Calculated properties

Crystal  Symmetry  Case  Functional  Remark  Result
4H-carborundum  -  pair made of carbon-site phosphorus and silicon-site phosphorus, 4H polytype, charge +1, spin 1/2, on the hexagonal site of C and the quasi-cubic site of Si, about Cs symmetry, nucleus: Si with 4 C at 1.87 to 1.91 Å, 3.11 Å from the atom with the most spin, mean of 2 alike  HSE06  this charge is never the stable one  net spin on the atom (in its Voronoi cell) 0.013 electrons; net s spin on the atom (in its PAW sphere) 0.002 electrons; net p spin on the atom (in its PAW sphere) 0.003 electrons; net d spin on the atom (in its PAW sphere) 0.002 electrons
zinc-blende gallium monophosphide  F-43m, no. 216  gallium-site chromium, charge -2, spin 5/2, about Td symmetry, nucleus: Ga with 4 P at 2.31 to 2.38 Å, 3.83 Å from the atom with the most spin, mean of 12 alike  PBEsol on HSE06 geometries  -  net spin on the atom (in its Voronoi cell) 0.031 electrons
monoclinic hafnium(IV) oxide  -  hafnium-site silver, charge -2, spin 1/2, about C1 symmetry, nucleus: Hf with 7 O at 1.97 to 2.25 Å, 3.82 Å from the atom with the most spin  r²SCAN on HSE06 geometries  -  net spin on the atom (in its Voronoi cell) 0.007 electrons
alpha-quartz silicon(IV) oxide  -  pair made of oxygen-site carbon and oxygen-site sulfur, charge +1, spin 1/2, about C1 symmetry, nucleus: Si with 3 O at 1.58 to 1.60 Å and 1 S at 2.27 Å, 3.61 Å from the atom with the most spin  r²SCAN on HSE06 geometries  -  net spin on the atom (in its Voronoi cell) 0.050 electrons
β-Si3N4  P63/m  C on Si's site next to Hf on Si's site, charge +1, spin 1/2, about C1 symmetry, nucleus: N with 2 Si at 1.70 to 1.71 Å and 1 Hf at 1.99 Å, 2.67 Å from the atom with the most spin  r²SCAN on HSE06 geometries  -  net spin on the atom (in its Voronoi cell) 0.126 electrons
diamond cubic elemental silicon  Fd-3m, no. 227  rhodium interstitial, charge +1, spin 1, about Td symmetry, nucleus: Si with 4 Si at 2.35 Å, 4.75 Å from the atom with the most spin, mean of 4 alike  r²SCAN on HSE06 geometries  -  net spin on the atom (in its Voronoi cell) -0.001 electrons
hexagonal lanthanum sesquioxide  -  lanthanum-site cobalt, charge -2, spin 1, about C1 symmetry, nucleus: La with 7 O at 2.33 to 2.99 Å, 3.43 Å from the atom with the most spin, mean of 2 alike  HSE06  -  net spin on the atom (in its Voronoi cell) -0.005 electrons; net d spin on the atom (in its PAW sphere) -0.002 electrons
ordered Hf0.5Zr0.5O2  Pc, no. 7  hafnium-site rhodium, polar orthorhombic phase, Hf and Zr in alternate (001) planes, charge 0, spin 1/2, about C1 symmetry, nucleus: O with 1 Hf at 2.02 Å and 2 Zr at 2.02 to 2.13 Å, 2.81 Å from the atom with the most spin  r²SCAN on HSE06 geometries  -  net spin on the atom (in its Voronoi cell) 0.017 electrons
zinc-blende Si0.5Ge0.5  -  silicon-site nickel, an ordered alloy, charge -2, spin 1, about C3v symmetry, nucleus: Ge with 4 Si at 2.40 to 2.41 Å, 6.05 Å from the atom with the most spin, mean of 6 alike  r²SCAN on HSE06 geometries  -  net spin on the atom (in its Voronoi cell) 0.022 electrons
monoclinic zirconium(IV) oxide  -  pair made of oxygen-site carbon and zirconium-site titanium, charge +1, spin 1/2, on the O site with 3 Zr at a mean 2.09 Å, about C1 symmetry, nucleus: Zr with 7 O at 2.03 to 2.38 Å, 3.16 Å from the atom with the most spin  PBEsol on HSE06 geometries  this charge is never the stable one  net spin on the atom (in its Voronoi cell) 0.023 electrons
wurtzite GaN  P63mc  F on N's site next to Fe on Ga's site, charge +2, spin 5/2, about Cs symmetry, nucleus: Fe with 3 N at 1.91 to 1.92 Å and 1 F at 2.10 Å, part of the defect and with the most spin  PBEsol on HSE06 geometries  -  net spin on the atom (in its Voronoi cell) 3.833 electrons
wurtzite aluminium nitride  -  pair made of aluminum-site hafnium and aluminum-site zirconium, charge 0, spin 1, about Cs symmetry, nucleus: Al with 4 N at 1.86 to 1.90 Å, 3.2 Å from the atom with the most spin, mean of 2 alike  PBEsol on HSE06 geometries  the ground state is unsure  net spin on the atom (in its Voronoi cell) 0.008 electrons
zinc-blende gallium monoarsenide  F-43m, no. 216  pair made of arsenic-site nitrogen and gallium-site silicon, charge 0, spin 1/2, about Cs symmetry, nucleus: Ga with 4 As at 2.45 to 2.48 Å, 6.7 Å from the atom with the most spin, mean of 2 alike  PBEsol on HSE06 geometries  this charge is never the stable one; probably depends on the cell's size  net spin on the atom (in its Voronoi cell) 0.012 electrons
sinoite (disilicon dinitride oxide)  -  pair made of silicon-site boron and a nitrogen-on-oxygen antisite defect, charge +1, spin 1/2, about C1 symmetry, nucleus: Si with 1 O at 1.60 Å and 3 N at 1.69 to 1.83 Å, 2.74 Å from the atom with the most spin  DD-PBE0 on HSE06 geometries  -  net spin on the atom (in its Voronoi cell) 0.014 electrons
diamond (carbon)  -  substitutional silver, charge 0, spin 3/2, about Td symmetry, nucleus: C with 4 C at 1.49 to 1.56 Å, 2.58 Å from the atom with the most spin, mean of 12 alike  r²SCAN on HSE06 geometries  -  net spin on the atom (in its Voronoi cell) 0.003 electrons
zircon-type hafnium(IV) silicate  -  pair made of hafnium-site lanthanum and a hydrogen interstitial, charge +2, spin 1, about C1 symmetry, nucleus: Hf with 8 O at 2.03 to 2.30 Å, 2.09 Å from the atom with the most spin  DD-PBE0 on HSE06 geometries  the defect's images may have set the spin's place  net spin on the atom (in its Voronoi cell) -0.013 electrons